r²SCAN+rVV10 predicts that LiVO3 (R3c) has a volume per atom of 9.3 Å^3/atom.

DFT-r2SCAN predicts that Ta2SeS3 (P-3m1, #164) has a mass per unit volume of 7.00 g/cm^3, an energy above the convex hull of competing phases of 24 meV per atom, an E_coh per atom of 5.66 eV atom⁻¹ and an electronic density of states at the Fermi level N(E_F) of 0.45 per eV per atom.

DFT-r2SCAN predicts that HfCeO4 (P2_1, #4) has a largest squared coupling factor of the longitudinal thickness mode of 4.6 %, a maximum longitudinal piezoelectric coefficient d_33 of 7.1 pC/N, a maximum longitudinal piezoelectric constant e_33 of 2.15 C/m2, a largest thin-film transverse piezoelectric coefficient e31,f of 2.09 C/m2, a maximum longitudinal piezoelectric voltage coefficient of 22.2 mV m/N and a maximum piezoelectric energy-harvesting FOM (e31,f)²/(ε_0ε_r) of 14.2 GPa.

DFT-r2SCAN predicts that Rh3SmB2 (P6/mmm, #191) (remark: 4f moments left out) has a magnetic moment per atom of 0.00 μB/atom.

DFT-HSE06 predicts that Pb3BaSe4 (Pm-3m, #221) has a computed band gap E_g of 1.01 eV.

DFT-r2SCAN predicts that zincblende ruthenium monocarbide has a volume per atom of 11.6 Å^3/atom.

DFT-r2SCAN gives TlAuNa2 (Fm-3m, #225) a magnetic moment per atom of 0.00 μB/atom.

DFT-r2SCAN gives Au4Lu (I4/m, #87) a magnetic moment per atom of 0.00 μB/atom.